Calculated properties

Calculations on an O atom (bonded to 1 Ga and 2 Zn; 2.97 Å from the defect) at interstitial H (charge -1; as H on metal; nearest metals Zn at 1.6 Å, Zn at 1.7 Å, Ga at 3.2 Å, Ga at 3.2 Å and Ga at 3.5 Å) in a-Ga-Zn-O (cation ratio Ga:Zn = 1:1) with LAK on r²SCAN geometries (remark: such values missed their lab check; a learned potential made the glass; usually not the lowest form at this charge; includes a lasting rearrangement of the glass) yield a quadrupole coupling C_Q of ¹⁷O of 5.07 MHz. Calculations on an O atom (bonded to 2 In and 2 Zn; 3.33 Å from the defect) at an O vacancy holding one H (charge +1; as H on metal; the missing O was bonded to 4 In; nearest metals In at 2.1 Å, In at 2.1 Å, In at 2.5 Å, In at 2.9 Å and Zn at 3.7 Å) in a-In–Ga–Zn–O with cation ratio In:Ga:Zn = 10:1:1 with LAK on r²SCAN geometries (remark: such values missed their lab check; a learned potential made the glass) yield a quadrupole coupling C_Q of ¹⁷O of 1.67 MHz. Calculations on an O atom (bonded to 3 In and 1 Ga at 1.84 to 2.32 Å) in a-In-Ga-O (cation ratio In:Ga = 1:1) (no defects, quench #7) with r²SCAN (remark: such values missed their lab check; a learned potential made the glass) yield a quadrupole coupling C_Q of ¹⁷O of -1.98 MHz and a field-gradient asymmetry η of 0.65. With LAK on r²SCAN geometries, we obtain for an O atom (bonded to 1 In and 2 Ga; to 1 In and 3 Ga without the defect; 3.19 Å from the defect) at an O vacancy (charge 0; the missing O was bonded to 1 In, 1 Ga and 1 Zn; nearest metals Ga at 1.5 Å, In at 1.6 Å, Zn at 2.2 Å, Ga at 3.3 Å and Ga at 3.6 Å) in a-In–Ga–Zn–O with cation ratio In:Ga:Zn = 1:4:1 (remark: such values missed their lab check; a learned potential made the glass) a quadrupole coupling C_Q of ¹⁷O of 3.40 MHz. With r²SCAN, we obtain for an O atom (bonded to 4 In; 3.66 Å from the defect) at interstitial H (charge -1; as H on metal; nearest metals Zn at 1.8 Å, In at 2.0 Å, In at 3.3 Å, In at 3.3 Å and In at 3.4 Å) in a-In-Zn-O (cation ratio In:Zn = 5:1) (remark: such values missed their lab check; a learned potential made the glass; usually not the lowest form at this charge) a quadrupole coupling C_Q of ¹⁷O of 2.34 MHz and a field-gradient asymmetry η of 0.73. Calculations on an O atom (bonded to 3 In; 2.82 Å from the defect) at an O vacancy (charge +2; the missing O was bonded to 3 In and 1 Zn; nearest metals In at 2.3 Å, Zn at 2.4 Å, In at 2.7 Å, In at 2.8 Å and In at 3.0 Å) in a-In-Zn-O (cation ratio In:Zn = 2:1) with r²SCAN (remark: such values missed their lab check; a learned potential made the glass; includes a lasting rearrangement of the glass) yield a quadrupole coupling C_Q of ¹⁷O of 4.19 MHz and a field-gradient asymmetry η of 0.26. Calculations on an O atom (neighbours Ga at 1.84 Å (which has 5 O), In at 2.11 Å (6 O), In at 2.30 Å (6 O), In at 2.39 Å (5 O); 2.74 Å from the defect) at interstitial H (charge -1; as H on metal; nearest metals In at 1.8 Å, Ga at 1.9 Å, Ga at 2.7 Å, Ga at 3.2 Å and In at 3.2 Å) in amorphous In-Ga-Zn oxide (In:Ga:Zn = 2:1:1) with HSE06 on r²SCAN geometries (remark: such values missed their lab check; a learned potential made the glass; the structure isn't a minimum in HSE06; usually not the lowest form at this charge; includes a lasting rearrangement of the glass) yield a quadrupole coupling C_Q of ¹⁷O of -4.29 MHz and a field-gradient asymmetry η of 0.41. With HSE06 on r²SCAN geometries, we obtain for an O atom (neighbours Ga at 1.95 Å (which has 3 O), Ga at 2.00 Å (5 O), In at 2.10 Å (3 O), In at 2.58 Å (5 O); 2.59 Å from the defect) at an O vacancy holding one H (charge -1; as H on metal; the missing O was bonded to 1 In and 2 Ga; nearest metals In at 1.8 Å, Ga at 2.0 Å, Ga at 2.2 Å, Ga at 3.3 Å and Ga at 3.5 Å) in a-In-Ga-O (cation ratio In:Ga = 1:5) (remark: such values missed their lab check; a learned potential made the glass; metals trap two of the electrons, and in HSE06 such forms are almost never as stable as charge +1) a quadrupole coupling C_Q of ¹⁷O of 4.59 MHz and a field-gradient asymmetry η of 0.41. With LAK on r²SCAN geometries, we obtain for an O atom (bonded to 2 In and 1 Ga; to 3 In and 1 Ga without the defect; 3.94 Å from the defect) at interstitial H (charge -1; as H on metal; nearest metals In at 1.7 Å, In at 2.1 Å, In at 2.9 Å, Ga at 3.0 Å and In at 3.6 Å) in a-In-Ga-O (cation ratio In:Ga = 3:1) (remark: such values missed their lab check; a learned potential made the glass; usually not the lowest form at this charge; includes a lasting rearrangement of the glass) a quadrupole coupling C_Q of ¹⁷O of 5.34 MHz. Calculations on an O atom (bonded to 3 In and 1 Zn; 3.53 Å from the defect) at interstitial H (charge +1; as a hydroxyl; nearest metals Zn at 2.4 Å, Zn at 2.4 Å, Zn at 2.7 Å, In at 2.8 Å and Ga at 2.9 Å) in low-density a-InGaZnO4 (ρ = 5.24 g/cm³) with HSE06 on r²SCAN geometries (remark: such values missed their lab check; a learned potential made the glass; includes a lasting rearrangement of the glass) yield a quadrupole coupling C_Q of ¹⁷O of -3.08 MHz. With r²SCAN, we obtain for an O atom (bonded to 2 Ga and 1 Zn at 1.82 to 2.00 Å) in a-In–Ga–Zn–O with cation ratio In:Ga:Zn = 1:3:2 (no defects, quench #8) (remark: such values missed their lab check; a learned potential made the glass) a quadrupole coupling C_Q of ¹⁷O of 5.57 MHz and a field-gradient asymmetry η of 0.08. Calculations on an O atom (bonded to 2 In and 2 Zn; 3.93 Å from the defect) at an O vacancy (charge +2; the missing O was bonded to 2 In and 1 Zn; nearest metals Zn at 2.3 Å, In at 2.3 Å, In at 2.8 Å, In at 3.1 Å and In at 3.2 Å) in a-In–Ga–Zn–O with cation ratio In:Ga:Zn = 2:1:3 with HSE06 on r²SCAN geometries (remark: such values missed their lab check; a learned potential made the glass) yield a quadrupole coupling C_Q of ¹⁷O of 3.43 MHz. Calculations on an O atom (bonded to 1 In and 2 Ga; 3.52 Å from the defect) at interstitial H (charge -1; as a hydroxyl; nearest metals In at 2.6 Å, Ga at 2.6 Å, In at 2.6 Å, In at 2.6 Å and Ga at 2.9 Å) in a-In–Ga–Zn–O with cation ratio In:Ga:Zn = 3:2:1 with LAK on r²SCAN geometries (remark: such values missed their lab check; a learned potential made the glass; it may ionize in a larger cell; metals trap two of the electrons, and in HSE06 such forms are almost never as stable as charge +1; the sign means little, as η is near 1) yield a quadrupole coupling C_Q of ¹⁷O of -4.34 MHz. With HSE06 on r²SCAN geometries, we obtain for an O atom (bonded to 2 In and 2 Zn; 3.16 Å from the defect) at interstitial H (charge -1; as a hydroxyl; nearest metals In at 2.2 Å, Zn at 2.3 Å, Zn at 2.3 Å, Zn at 2.5 Å and Zn at 2.8 Å) in a-In-Zn-O (cation ratio In:Zn = 1:1) (remark: such values missed their lab check; a learned potential made the glass; it may ionize in a larger cell; metals trap two of the electrons, and in HSE06 such forms are almost never as stable as charge +1) a quadrupole coupling C_Q of ¹⁷O of -2.33 MHz. Calculations on an O atom (bonded to 1 Ga and 3 Zn; 3.11 Å from the defect) at an O vacancy with one H 4.0 Å away (charge -1; as H on metal; the missing O was bonded to 2 Ga and 2 Zn; the metals nearest to the vacant site are Ga at 1.3 Å, Zn at 1.8 Å, Zn at 2.0 Å, Zn at 3.1 Å and Ga at 3.6 Å) in a-In–Ga–Zn–O with cation ratio In:Ga:Zn = 1:3:6 with LAK on r²SCAN geometries (remark: such values missed their lab check; a learned potential made the glass; metals trap two of the electrons, and in HSE06 such forms are almost never as stable as charge +1; includes a lasting rearrangement of the glass) yield a quadrupole coupling C_Q of ¹⁷O of 2.15 MHz. With LAK on r²SCAN geometries, we obtain for an O atom (bonded to 2 Ga; 3.79 Å from the defect) at interstitial H (charge +1; as a hydroxyl; nearest metals Ga at 2.4 Å, Ga at 2.7 Å, Ga at 3.1 Å, Ga at 3.3 Å and Ga at 3.3 Å) in amorphous Ga2O3 (remark: such values missed their lab check; a learned potential made the glass) a quadrupole coupling C_Q of ¹⁷O of -5.70 MHz.